DFT-LDA run on orthorhombic CaPdNiAl5 in Imm2, neutral Ni vacancy, 32-atom supercell, referenced to the pure elements (remark: doubtful: it includes the strain energy of another functional's geometry) finished: formation energy E_f = 1.98 eV
r2SCAN meta-GGA run on FeAl2B2 in P4/mbm, Ge substituting for Al, 1 in 16 (remark: doubtful: it includes the strain energy of another functional's geometry) finished: ΔE_sub = 2.08 eV
HSE06 hybrid DFT run on Ga3Al3P4As2 in P-4m2, neutral Al vacancy (next to 4 P), 24-atom cell, from the pure elements (remark: doubtful: it includes the strain energy of another functional's geometry) finished: formation energy E_f = 5.82 eV
HSE06 hybrid DFT run on HfZrSn2S8 in C2/m, Br substituting for S (next to 1 Hf, 1 Sn and 1 Zr), 1 in 32 finished: calculated largest energy gap near the Fermi level = 1.224 eV, calculated energy gap between occupied and unoccupied states = 0.000 eV
HSE12 run on hexagonal Pt5In in P-62m, Fe-for-Pt substitution (next to 2 In and 10 Pt), 1 out of 30 finished: electronic DOS in a window of about ±0.4 eV centered on the Fermi energy = 0.472 states/eV per atom, spin polarisation of the electronic states near the Fermi level = -35.05 %, M_tot per cell = 10.32 Bohr magnetons, maximum atom-resolved spin moment = 3.911 Bohr magnetons
DFT-LDA run on D0c Pt3Al finished: electronic DOS in a window of about ±0.4 eV centered on the Fermi energy = 0.506 states/eV per atom
r2SCAN meta-GGA run on orthorhombic MoP2 in Cmc21, (100)-oriented surface, 4.7 Å slab finished: electronic DOS in a window of about ±0.2 eV centered on the Fermi energy = 0.590 states/eV per atom
optB88-vdW run on TiSi2-type TiGe2, (010)-oriented surface, 10.7 Å slab finished: work function = 4.72 eV